First-principles data

| compound | symmetry | functional | result |
|---|---|---|---|
| Fe2TiO5 | C2/c | r2SCAN+U, with HSE06's ε∞ | top of the phonon spectrum at Γ with the LO–TO correction applied 792 cm-1; largest principal refractive index 2.48 |
| Be4Al7CrO16 | Pm | r2SCAN+U, with HSE06's ε∞ | top of the phonon spectrum at Γ with the LO–TO correction applied 1086 cm-1; negative-permittivity bandwidth in the 770–1250 cm⁻¹ range 29 cm-1 |
| SrCu2O3 | Cmmm | r2SCAN+U, with HSE06's ε∞ | top of the phonon spectrum at Γ with the LO–TO correction applied 696 cm-1; static birefringence 0.53 |
| Na2LiMnF5 | Ima2 | r2SCAN+U, with HSE06's ε∞ | top of the phonon spectrum at Γ with the LO–TO correction applied 582 cm-1; Pekar factor 1/ε∞ − 1/ε_0 0.360 |
| La2NiTiO6 | P21/m | r2SCAN+U, with HSE06's ε∞ | top of the phonon spectrum at Γ with the LO–TO correction applied 722 cm-1 |
| Cr4Ti5GeO18 | P1 | r2SCAN+U, with HSE06's ε∞ | top of the phonon spectrum at Γ with the LO–TO correction applied 865 cm-1; static birefringence 1.53 |
| CrTi2V2O8 | P1 | r2SCAN+U, with PBEsol+U's ε∞ | top of the phonon spectrum at Γ with the LO–TO correction applied 721 cm-1 |
| MoPO4 | Cmcm | r2SCAN+U, with HSE06's ε∞ | top of the phonon spectrum at Γ with the LO–TO correction applied 1206 cm-1 |
| CaMgMn2O4 | Cmmm | r2SCAN, with HSE06's ε∞ | top of the phonon spectrum at Γ with the LO–TO correction applied 609 cm-1 |
| Ga4NbO8 | C2/m | r2SCAN, with PBEsol+U's ε∞ | top of the phonon spectrum at Γ with the LO–TO correction applied 804 cm-1; largest principal refractive index 2.22 |
| NaMnF3 | Pnma | r2SCAN+U, with HSE06's ε∞ | top of the phonon spectrum at Γ with the LO–TO correction applied 502 cm-1 |
| Na2CuTiO4 | P-1 | r2SCAN, with HSE06's ε∞ | top of the phonon spectrum at Γ with the LO–TO correction applied 752 cm-1; static birefringence 3.61 |
| Gd2MoO6 | C2/c | r2SCAN, with HSE06's ε∞ | top of the phonon spectrum at Γ with the LO–TO correction applied 882 cm-1 |
| FeGaF5 | C2/m | r2SCAN+U, with HSE06's ε∞ | top of the phonon spectrum at Γ with the LO–TO correction applied 714 cm-1; static birefringence 0.81 |
| La2Gd2Cu2MnO10 | P21/c | r2SCAN+U, with HSE06's ε∞ | top of the phonon spectrum at Γ with the LO–TO correction applied 704 cm-1; largest principal refractive index 2.38 |
| Mg3VS4 | Pm-3m | r2SCAN+rVV10, with HSE06's ε∞ | top of the phonon spectrum at Γ with the LO–TO correction applied 392 cm-1 |
| ordered La2NiZr0.5Ti0.5O6 | P-1 | r2SCAN+U, with HSE06's ε∞ | top of the phonon spectrum at Γ with the LO–TO correction applied 752 cm-1 |
| ordered TiTa0.5Nb0.5O4 | P1 | r2SCAN+U, with HSE06's ε∞ | top of the phonon spectrum at Γ with the LO–TO correction applied 838 cm-1 |
| Mn2TiO6 | Pnnm | r2SCAN+U, with HSE06's ε∞ | top of the phonon spectrum at Γ with the LO–TO correction applied 822 cm-1; static birefringence 1.10 |
| Cu2BeO3 | Pmmn | r2SCAN+U+rVV10, with HSE06's ε∞ | top of the phonon spectrum at Γ with the LO–TO correction applied 982 cm-1; total bandwidth of hyperbolic dispersion 519 cm-1 |
| Cu(BF4)F | Pnma | r2SCAN+U+rVV10, with HSE06's ε∞ | top of the phonon spectrum at Γ with the LO–TO correction applied 1168 cm-1 |
| CuTiO3 | P-1 | r2SCAN+U, with HSE06's ε∞ | top of the phonon spectrum at Γ with the LO–TO correction applied 838 cm-1; static birefringence 1.75 |
| wolframite-type FeVO4 | - | r2SCAN+U, with HSE06's ε∞ | top of the phonon spectrum at Γ with the LO–TO correction applied 885 cm-1; largest principal refractive index 2.82 |
| TiV2O6 | Pmn21 | r2SCAN+U, with HSE06's ε∞ | top of the phonon spectrum at Γ with the LO–TO correction applied 885 cm-1; largest principal refractive index 2.62 |
| GdW2O6N | Pa-3 | r2SCAN, with HSE06's ε∞ | top of the phonon spectrum at Γ with the LO–TO correction applied 1176 cm-1; negative-permittivity bandwidth in the 770–1250 cm⁻¹ range 160 cm-1 |
| Cu3VO6 | Cmc21 | r2SCAN+U, with HSE06's ε∞ | top of the phonon spectrum at Γ with the LO–TO correction applied 1004 cm-1; largest principal refractive index 2.40 |
| CoTiTa2O8 | C2/m | r2SCAN+U, with HSE06's ε∞ | top of the phonon spectrum at Γ with the LO–TO correction applied 852 cm-1 |
| Fe5NbO10 | P-1 | r2SCAN+U, with HSE06's ε∞ | top of the phonon spectrum at Γ with the LO–TO correction applied 795 cm-1; largest principal refractive index 2.49 |
| CsHgF4 | C2/c | r2SCAN+rVV10, with HSE06's ε∞ | top of the phonon spectrum at Γ with the LO–TO correction applied 532 cm-1; total bandwidth of hyperbolic dispersion 170 cm-1 |
| CaOs2O6 | P-31m | r2SCAN, with HSE06's ε∞ | top of the phonon spectrum at Γ with the LO–TO correction applied 710 cm-1; static birefringence 1.12 |
| YTiRuO6 | P21/c | r2SCAN, with HSE06's ε∞ | top of the phonon spectrum at Γ with the LO–TO correction applied 822 cm-1; static birefringence 3.22 |
| MnAlNbO5 | P-1 | r2SCAN+U, with HSE06's ε∞ | top of the phonon spectrum at Γ with the LO–TO correction applied 932 cm-1 |